Simulation summary

DFT-r2SCAN predicts that the 180° domain wall on (110) in tetragonal BaTiO3 (at -0.5% biaxial strain across the polar axis) (remark: not checked against measurements; the domains themselves are metastable; the step's two ends differ) has a domain-wall migration barrier per unit area of 41.4 mJ/m².
LDA on r2SCAN+rVV10 geometries predicts that the 180° domain wall on the (100) plane in tetragonal KNbO3 (εxx = εyy = -1%, polar axis along z) (remark: not checked against measurements; the path didn't fully converge; may not be converged with the cell's length) has a domain-wall migration barrier per unit area of 87.4 mJ/m².
DFT-PBEsol gives the 180° domain wall on (31-40) in wurtzite BN (an IDB* with a kink every 3½ cells, whose step moves those kinks, at +2% biaxial strain across the polar axis) (remark: not checked against measurements; the path didn't fully converge) a domain-wall migration barrier per unit area of 436.5 mJ/m².
r2SCAN+rVV10 predicts that the 180° domain wall on (010) in polar orthorhombic (Pca21) HfO2 (with the tetragonal pattern reversed and the polar layers shifted by half a cell, at +2% biaxial strain across the polar axis) (remark: not checked against measurements; the path didn't fully converge) has a rigid-wall hopping barrier for one step, O staying in its cation tetrahedron of 295.6 mJ/m².
DFT-PBEsol predicts that the 180° domain wall on (010) in polar orthorhombic (Pca21) ZrO2 (with the tetragonal pattern reversed and the polar layers shifted by half a cell, at +2% biaxial strain across the polar axis) (remark: not checked against measurements; the path didn't fully converge) has a rigid-wall hopping barrier for one step, O staying in its cation tetrahedron of 243.7 mJ/m².